Within MACE-MPA-0 (machine-learned potential), Ag4Ni3Sr2 in Fmmm, No. 69 is found to have a frequency of the lowest Γ-point optical mode (negative values denote imaginary frequencies) of 34.12 cm-1.